When rhombohedral K1 S1 Sc1 Se1 (R-3m) is calculated with DFT-HSE06, the calculated direct band gap is 2.84 eV.